Calculated properties

| formula | space group | system | method | remark | result |
|---|---|---|---|---|---|
| CaMgZn2Cd | I-4m2 | - | HSE03 | without LO-TO splitting | highest-frequency Γ mode without LO–TO splitting 217 cm-1 |
| KRhSe2 | P-3m1 | lattice parameters set to KRhS2 values | DFT (PBEsol) | without LO-TO splitting | highest-frequency Γ mode without LO–TO splitting 280 cm-1 |
| RbCrF6 | R-3 | - | HSE03 | doubtful | largest on-site spin moment 0.900 μB |
| Cs2BiOF5 | I4mm | - | G0W0+BSE | - | binding energy of the first direct exciton 3.342 eV |